chalcopyrite CdSiP2
functional: PBEsol, with HSE06's band energies
weighted electron mobility, the mobility times the density-of-states mass to the power 3/2: 120 cm²/(V s)
weighted hole mobility, the mobility times the density-of-states mass to the power 3/2: 92 cm²/(V s)
hole mobility in the basal plane, where the crystal is tetragonal, trigonal or hexagonal: 270 cm²/(V s)
electron mobility along c, where the crystal is tetragonal, trigonal or hexagonal: 380 cm²/(V s)
ambipolar mobility: 420.2 cm²/(V s)